Computed values

compound  space group  functional  computed least direct gap [eV]
CaSiO3  Imma  HSE06  5.99